Simulation summary

Formula & Symmetry & System & Functional & Remark & Result \\
\hline
hexagonal Ru & No. 194 & interstitial-substitutional C-S pair (S on the Ru site), periodic simulation cell of 96 sites & RPBE on rescaled r2SCAN geometries & not checked against measurements; the interaction reaches far, so further shells and periodic images may matter & binding energy of the lowest-energy configuration found (positive = attractive) 0.462 eV \\
cubic Mo & No. 229 & interstitial O paired with Ru substituting for Mo, 108-site cell, d$_{pair}$ = 2.95 Å, 2 host neighbors in common, CN(O–Mo) = 4 & RPBE on rescaled r2SCAN geometries & not checked against measurements; the interaction reaches far, so further shells and periodic images may matter & binding energy of the complex (positive if association is favoured) 0.228 eV \\
cubic Cu & No. 225 & substitutional Zn-Cl pair (both on Cu sites), periodic simulation cell of 108 sites & DFT (r2SCAN) & this method missed its lab check on indium's pairs in Cu and Ag & binding energy of the lowest-energy configuration found (positive = attractive) 0.007 eV \\